Simulation summary

We ran rev-vdW-DF2 on cyclo[CCCH2CH2CHCHCH2CH] adsorbed on Ru(0001) and found that its minimum adsorbate–surface C–Ru distance is 2.05 angstrom, its minimum adsorbate–surface H–Ru distance is 1.89 angstrom, its largest C-C bond length inside the adsorbate is 1.55 angstrom and its internal C-H bond length of the adsorbate is 1.17 angstrom.